crystal & symmetry & case & method & ΔE$_{ads}$ of undissociated CO at the RPBE level [eV] \\
\hline
FeCo8 & I4/mmm & (301) surface & RPBE & -1.40 \\
Hf3Al3C5 & P63/mmc & (0001) surface & RPBE & -1.46 \\
MAX-phase Hf$_{2}$AlC & - & (0001) face & RPBE & -2.46 \\